DFT results

LDA gives Ti4Mo2CoNi [I4/mmm] (remark: doubtful: it includes the strain energy of another functional's geometry) an alloy formation enthalpy from the P4/mmm parent compounds Ti2MoNi and Ti2MoCo of -4.468 meV atom⁻¹.